When In₂Fe₉GeC₃ (space group P-3m1) is calculated with RPBE (remark: doubtful: it includes the strain energy of another functional's geometry), the energy of mixing from Fe3InC and Fe3GeC in the Pm-3m structure is 1.092 meV/atom.